| Formula | Space group | Functional | Computed band gap E<sub>g</sub> [eV] |
|---|---|---|---|
| AlSe | C2/m, #12 | RS-DDH | 2.2 |